Computed values

Compound & Case & Theory & Remark & ¹⁷O QCC (C_Q) [MHz] \\
\hline
a-InGaZnO4 at a low density of 4.75 g/cm³ & O atom (bonded to 2 Ga and 1 Zn; 2.74 Å from the defect) at an O vacancy holding one H (charge +1; as H on metal; the missing O was bonded to 2 In and 1 Ga; nearest metals Ga at 1.9 Å, In at 2.1 Å, In at 2.5 Å, Ga at 3.3 Å and In at 3.7 Å) & HSE06 on r2SCAN geometries & such values missed their lab check; a learned potential made the glass & 5.68 \\